Simulation summary

compound & system & functional & remark & initial-state O 1s core-level binding energy shift relative to the O average in the defect-free film [eV] & O 1s BE shift (initial state only, same atom, defective minus pristine) [eV] \\
\hline
underdense amorphous InGaZnO$_4$ of density 4.75 g/cm³ & O atom (bonded to 1 In and 3 Zn; 3.95 Å from the defect) at interstitial H (charge +1; as a hydroxyl; nearest metals In at 2.6 Å, In at 2.7 Å, Zn at 3.0 Å, Zn at 3.6 Å and Zn at 3.8 Å) & DFT-r2SCAN & not checked against measurements; a learned potential made the glass; without the cell's charged background, about 0.2 eV higher per unit of positive charge; with the core hole its sign may differ & -0.16 & 0.07 \\